Calculated properties

| Compound | Symmetry | Case | Theory | Remark | Result |
|---|---|---|---|---|---|
| *Rh(CH₂CHCH₂)(CO)₂ → *Rh(CH₂CHCH)(CO)₂ + *H on CH₂CHCH₂*-precovered Rh(111), 2.0 CH₂CHCH₂* nm⁻² | - | lateral cell area: 1.01 nm² | rev-vdW-DF2 | this method missed its lab check on clean surfaces' barriers | energy barrier for the surface reaction from the adsorbed initial state 0.78 eV; TS energy vs. gas-phase reactant -2.42 eV; transition-state destabilization relative to the clean surface, both energies referenced to the gas (positive = less stable) 0.16 eV |
| the gas-phase ligand exchange MoO2I2 + Al(C2H5)3 → MoO2(C2H5)I + Al(C2H5)2I | - | - | ωB97M-V//ωB97X-D3(BJ) | not checked against measurements | enthalpy barrier at 298 K with respect to the free reactants on the singlet potential energy surface -36.0 kJ/mol |
| rutile GeO₂ | - | complex of a substitutional Sb impurity at the Ge site and a substitutional Ga impurity at the Ge site, charge 0, atom: Ga with 6 O at 1.90 to 1.97 Å, part of the defect | PBEsol ΔSCF on r2SCAN geometries | such values missed their lab check, which had only other elements | Ga 2p binding energy minus that of gallium substituting for germanium in charge state -1 0.41 eV |
| amorphous indium gallium oxide with an atomic In:Ga ratio of 2:1 | - | O atom (of a hydroxyl; neighbours In at 2.09 Å (which has 5 O), In at 2.12 Å (6 O); H at 0.981 Å; 0.98 Å from the defect) at an O vacancy holding two H (charge +2; as one H on metal and a hydroxyl; the missing O was bonded to 2 In and 2 Ga; nearest metals Ga at 1.9 Å, In at 2.2 Å, In at 2.3 Å, Ga at 3.3 Å and Ga at 3.5 Å) | r2SCAN ΔSCF | a learned potential made the glass; without the cell's charged background, about 0.2 eV higher per unit of positive charge | O 1s XPS binding energy shift vs. the mean over O atoms in the defect-free film 1.41 eV |
| cubic Y2O3 | Ia-3 | Cl on O's site, net spin 1 μB at charge 0 and 2 μB at charge -1 | HISS | from an extrapolated curve; such values missed their lab check | Franck–Condon shift d_FC in charge state -1, from the geometry of charge state 0 1.29 eV; S (q = -1, from the q = 0 geometry) 33 |
| AuAl2 | Fm-3m | Si on Au's site | r2SCAN | - | QTAIM atomic charge q(Si) -2.83 e; Si magnetic moment 0 μB; defect relaxation volume -1.6 Å^3; nearest Si–Al separation 2.65 Å |
| m-HfO₂ | - | complex of the Cu interstitial and a substitutional Ba impurity at the Hf site, charge 0, spin 1/2, about C1 symmetry, nucleus: Cu with 4 O at 1.90 to 1.93 Å and 2 Hf at 2.55 to 2.56 Å, part of the defect and with the most spin | HSE06 | transition-metal guests' couplings missed their lab check; the orbital term is left out, and may be large | ⁶³Cu anisotropic hyperfine constant b (A∥ = a + 2b) -254 MHz |
| Mg_Ga near the Si₃N₄/Al₀.₂₅Ga₀.₇₅N heterointerface on the polar faces | - | depth 3.1 Å in Al₀.₂₅Ga₀.₇₅N from interface 1 between metal-polar (0001) Al₀.₂₅Ga₀.₇₅N and Si₃N₄ | HSE06 | one site in one model; shallow levels aren't counted | charge state stable throughout the band gap of Al₀.₂₅Ga₀.₇₅N -1 e |
| α-quartz SiO2 | P3221 | Zr on Si's site next to interstitial O, in its lowest form at each charge | DD-r2SCAN | not checked against measurements | (−1/−2) charge transition level above the VBM 5.81 eV |
| Ru/o-HfO₂/Ru stack in short circuit ((111)-oriented Pca2_1 film, (0001)-oriented metal) | - | 6 cation planes thick, hcp Ru strained to fit the film, abrupt single-domain model, polarization counted from cubic fluorite, with 1/2 O removed and 1/2 F added for each outermost cation at its top interface, polarized away from the top interface, at the interface that the polarization points away from | r2SCAN+rVV10 | not checked against measurements | interfacial separation (outermost film cations to first electrode plane) 2.95 Å; intralayer buckling of the electrode's 1st layer 0.17 Å; areal charge density σ of the nearer electrode half from Bader analysis -0.44 e/nm²; average net charge on the film's outermost fluorine atoms from Bader analysis -0.79 e; average net charge on the film's outermost oxygen atoms from Bader analysis -1.26 e; z(outermost F) − z(outermost cations) in the film (z pointing outward) 0.97 Å |
| zircon (O₄SiZr) | - | complex of a substitutional La impurity at the Zr site and a substitutional La impurity at the Zr site, charge +2, spin 2, about C2 symmetry, nucleus: Zr with 8 O at 2.05 to 2.30 Å, 2.11 Å from the atom with the most spin, mean of 2 alike | r2SCAN on HSE06 geometries | the defect's images may have set the spin's place; the isotropic part is numerically unsure by about 3 MHz; the isotropic part lacks core polarization; in a test radical the isotropic part was over 25% off the all-electron value | a_iso(⁹¹Zr) 2.89 MHz |
| initially bare α-Al2O3(1-102), after replacing 4.1 O per nm² by 2 Cl each | - | 1.22 nm² cell | RPBE//r2SCAN+rVV10 | a rebuilt layer, which a real surface needn't reach | shift of the vacuum level from the unmodified surface, relative to the potential deep in the slab 1.66 eV |